DFT results

[RPBE] Si at the Σ3(111)[1-10] coherent twin boundary in fcc Al, 1.21 solute atoms per nm² (remark: the same calculation in r2SCAN missed its lab check; the solute's site lies off the boundary plane): segregation energy at the most stable site, relative to the most stable site in bulk Al (negative = bound) = -0.02 eV